{"compound": "glassy Ge43Se40S17", "method": "r²SCAN+rVV10", "remark": "a learned potential made the glass", "isochoric specific heat capacity from harmonic phonons at 100 K [J/(g K)]": 0.236, "isochoric specific heat capacity from harmonic phonons at 150 K [J/(g K)]": 0.289, "isochoric specific heat capacity from harmonic phonons at 200 K [J/(g K)]": 0.317, "isochoric specific heat capacity from harmonic phonons at 250 K [J/(g K)]": 0.332, "isochoric specific heat capacity from harmonic phonons at 300 K [J/(g K)]": 0.342, "isochoric specific heat capacity from harmonic phonons at 400 K [J/(g K)]": 0.352}
{"compound": "glassy 49.3In2O3–43.3MgO–7.5GeO2 (mol%)", "method": "r²SCAN+rVV10", "remark": "a learned potential made the glass", "isochoric specific heat capacity from harmonic phonons at 500 K [J/(g K)]": 0.495, "isochoric specific heat capacity from harmonic phonons at 600 K [J/(g K)]": 0.510}